## hydroxylated α-Al2O3(0001), with 15.3 bridging OH per nm², reaction O-Zr(NMe2)3* + H2O → O-Zr(NMe2)2(OH)* + HNMe2 (co-reactant's ligand exchange; following O-H* + Zr(NMe2)4 → O-Zr(NMe2)3* + HNMe2; the grafted Zr is bonded to one O and two OH of the surface), 1.37 nm² cell
r2SCAN+rVV10 results
length of the new Zr-O bond in the product: 1.97 Å
length of the new H-O bond in the product: 0.96 Å